DFT results

## BiCuLiRh [F4̄3m, #216]
GGA-PBEsol results
volumetric mass density: 10.04 g/cm³
average nearest-neighbour interatomic distance: 2.738 Å
unit-cell parameter a: 6.323 Å
average distance from the Cu site to its 8 nearest neighbors: 2.738 Å

## hexagonal WC [P-6m2]
GGA-PBE results
volumetric mass density: 15.45 g/cm³
average nearest-neighbour interatomic distance: 2.207 Å
unit-cell parameter a: 2.922 Å
lattice constant c: 2.847 Å
average distance from the W site to its 6 nearest neighbors: 2.207 Å
lab value: density 15.8 g/cm³ (297 K, approximate), a = 2.906, c = 2.837 Å (X-ray diffraction)